First-principles data

We ran PBE0-D3(BJ) on r²SCAN+rVV10 geometries on the reaction Hf-O + H2S → Hf-SH + H-O of one molecule with one Hf-O bond in HfSiO4 in non-crystalline form (one representative bond of length 2.07 Å between the attacked Hf (bound to 6 O) and the departing O (bound to 1 Si and 2 Hf, at 100° and 141° to the bond)) (remark: a learned potential made the glass) and found that its computed gap of the cell at Γ (before the molecule comes) is 6.57 eV and its computed gap of the cell at Γ (with the molecule beside it, before it reacts) is 5.70 eV. We ran PBE0-D3(BJ) on r²SCAN+rVV10 geometries on the reaction Y-O + H2 → Y-H + H-O of one molecule with one Y-O bond in Y2O3 in non-crystalline form (at one representative 2.49 Å Y–O bond, attacked Y coordinated by 5 O, leaving O by 4 Y at 102°, 114° and 115° to that bond) (remark: a learned potential made the glass) and found that its computed gap of the cell at Γ (before the molecule comes) is 5.94 eV. When the reaction In-O + HBr → In-Br + H-O of one molecule with one In-O bond in In2O3 in non-crystalline form (attack at In 5-fold coordinated by O, leaving O 3-fold coordinated by In at 93° and 115° to the reacting bond, one 2.07 Å bond chosen for low TS and product energies) is calculated with PBE0-D3(BJ) on r²SCAN+rVV10 geometries (remark: a learned potential made the glass; the molecule splits at another bond first; the attacked bond doesn't fully break), the computed gap of the cell at Γ (in the product) is 3.00 eV. We ran PBE0-D3(BJ) on r²SCAN+rVV10 geometries on the reaction Si-O + H2 → Si-H + H-O of one molecule with one Si-O bond in Hf2Si2O5N2 in non-crystalline form (at a typical Si–O–Si linkage of 132°, breaking bond 1.63 Å, target Si bonded to 1 O and 3 N, leaving O to 2 Si) (remark: a learned potential made the glass; the highest of 2 saddles; the attacked bond doesn't fully break; a higher saddle may lie on the way; the search may have missed a lower form) and found that its computed gap of the cell at Γ (at the transition state) is 4.73 eV. We ran PBE0-D3(BJ) on r²SCAN+rVV10 geometries on the reaction Zn-O + H2 → Zn-H + H-O of one molecule with one Zn-O bond in InGaZnO4 in non-crystalline form (at a representative 2.05 Å Zn–O bond, with the attacked Zn coordinated by 5 O, and the leaving O by 2 In and 2 Zn at 94°, 101° and 118° to that bond) (remark: a learned potential made the glass) and found that its computed gap of the cell at Γ (before the molecule comes) is 3.34 eV and its computed gap of the cell at Γ (with the molecule beside it, before it reacts) is 3.40 eV. When the reaction Ta-N + CH3OH → Ta-OCH3 + H-N of one molecule with one Ta-N bond in Ta3N5 in non-crystalline form (at one representative 2.2 Å Ta–N bond, attacked Ta coordinated by 6 N, leaving N by 4 Ta at 97°, 112° and 122° to that bond) is calculated with PBE0-D3(BJ) on r²SCAN+rVV10 geometries (remark: a learned potential made the glass), the computed gap of the cell at Γ (before the molecule comes) is 2.97 eV. We ran PBE0-D3(BJ) on r²SCAN+rVV10 geometries on the reaction Si-H + NH3 → Si-NH2 + H2 of one molecule with one Si-H bond in a-Si:H (10% H, H12Si108 cell) (for a typical Si–H bond of 1.5 Å, d(Si–H) = 1.50 Å and d(Si–Si) = 2.30, 2.32, 2.32 Å at the attacked Si, departing H coordinated to 1 Si) (remark: a learned potential made the glass; the highest of 2 saddles) and found that its computed gap of the cell at Γ (at the transition state) is 1.79 eV. When the reaction Al-N + HCl → Al-Cl + H-N of one molecule with one Al-N bond in Al3O3N in non-crystalline form (attack at Al with 1 O and 3 N nearest neighbors, breaking a typical 1.84 Å bond to N, which has 4 Al neighbors and bond angles of 102°, 107° and 118° with that bond) is calculated with PBE0-D3(BJ) on r²SCAN+rVV10 geometries (remark: a learned potential made the glass), the computed gap of the cell at Γ (before the molecule comes) is 5.35 eV. When the reaction Si-O + HBr → Si-Br + H-O of one molecule with one Si-O bond in amorphous SiOCN network in which 11% of the atoms are hydrogen (simulation cell Si40O40N18C10H14) (at a typical Si–O–Si linkage of 120°, breaking bond 1.64 Å, target Si bonded to 2 O and 2 C, leaving O to 2 Si) is calculated with r²SCAN+rVV10 (remark: the glass is a bond-switching model), the computed gap of the cell at Γ (before the molecule comes) is 4.34 eV, the computed gap of the cell at Γ (with the molecule beside it, before it reacts) is 4.29 eV and the computed gap of the cell at Γ (in the product) is 4.50 eV. We ran PBE0-D3(BJ) on r²SCAN+rVV10 geometries on the reaction Mg-O + NH3 → Mg-NH2 + H-O of one molecule with one Mg-O bond in CaMgSi2O6 in non-crystalline form (a 1.97-Å bond chosen so that the product is low in energy, with 4 O on the attacked Mg and 1 Si plus 2 Mg on the leaving O at 112° and 125° to the bond) (remark: a learned potential made the glass) and found that its computed gap of the cell at Γ (before the molecule comes) is 6.39 eV and its computed gap of the cell at Γ (with the molecule beside it, before it reacts) is 6.44 eV. We ran r²SCAN+rVV10 on the reaction Al-N + CH3OH → Al-OCH3 + H-N of one molecule with one Al-N bond in AlN in non-crystalline form (one Al–N bond (1.86 Å, chosen for a low saddle-point energy), Al under attack 4-fold coordinated by N, leaving N 4-fold by Al at 86°, 107° and 162° to the bond) (remark: a learned potential made the glass; the molecule falls apart with no barrier; the attacked bond doesn't fully break) and found that its computed gap of the cell at Γ (in the product) is 2.78 eV. When the reaction W-O + H2S → W-SH + H-O of one molecule with one W-O bond in amorphous WO3 (at one 1.93 Å bond picked as typical, with the attacked W bonded to 6 O, and the leaving O to 2 W at an angle of 109° to the bond) is calculated with PBE0-D3(BJ) on r²SCAN+rVV10 geometries (remark: a learned potential made the glass; its cells are open ones, with large voids; the attacked bond doesn't fully break; a higher saddle may lie on the way), the computed gap of the cell at Γ (at the transition state) is 3.65 eV. When the reaction Sr-O + NH3 → Sr-NH2 + H-O of one molecule with one Sr-O bond in SrTiO3 in non-crystalline form (one reaction site selected for a low transition state, bond length 2.54 Å, 6 O on the attacked Sr, 1 Ti and 3 Sr on the leaving O, angles to that bond at O of 98°, 109° and 133°) is calculated with PBE0-D3(BJ) on r²SCAN+rVV10 geometries (remark: a learned potential made the glass), the computed gap of the cell at Γ (before the molecule comes) is 5.65 eV and the computed gap of the cell at Γ (with the molecule beside it, before it reacts) is 5.52 eV. When the reaction Si-Si + H2 → Si-H + H-Si of one molecule with one Si-Si bond in amorphous SiO_x (x = 1.5) in a supercell of composition Si44O66 (bond length 2.34 Å at one typical site, Si under attack bonded to 2 O and 2 Si, leaving Si to 4 Si, inclined 96°, 97° and 104° to the bond) is calculated with PBE0-D3(BJ) on r²SCAN+rVV10 geometries (remark: the glass is a bond-switching model), the computed gap of the cell at Γ (before the molecule comes) is 5.01 eV, the computed gap of the cell at Γ (with the molecule beside it, before it reacts) is 5.02 eV, the computed gap of the cell at Γ (at the transition state) is 4.24 eV and the computed gap of the cell at Γ (in the product) is 5.03 eV. When the reaction Si-O + HBr → Si-Br + H-O of one molecule with one Si-O bond in Si4O5N2 in non-crystalline form (site selected for a low-energy activated complex, Si–O distance 1.62 Å, first shell of 2 O and 2 N for the attacked Si and 2 Si for the leaving O, Si–O–Si = 132°) is calculated with r²SCAN+rVV10 (remark: a learned potential made the glass), the computed gap of the cell at Γ (before the molecule comes) is 4.91 eV and the computed gap of the cell at Γ (with the molecule beside it, before it reacts) is 4.87 eV. When the reaction Nb-O + HBr → Nb-Br + H-O of one molecule with one Nb-O bond in Nb2O5 in non-crystalline form (at a typical Nb–O–Nb linkage of 151°, breaking bond 1.91 Å, target Nb bonded to 5 O, leaving O to 2 Nb) is calculated with r²SCAN+rVV10 (remark: a learned potential made the glass), the computed gap of the cell at Γ (before the molecule comes) is 3.30 eV.